r²SCAN+rVV10 predicts that NaLiPaBr6 (P-31c, trigonal) has an electron density of states mass of 19 m_e, an effective density of conduction states at 300 K of 2e+21 per cm³, a distance to the next conduction band of its spin of 0.00 eV, a distance to the conduction bottom of the other spin of 0.37 eV, a hole density of states mass of 27 m_e and an effective density of valence states at 300 K of 3.4e+21 per cm³. r²SCAN+U predicts that Ac3CuMn2O9 (P-3m1) has a states at Fermi level with spin-orbit coupling of 0.07 per eV per atom.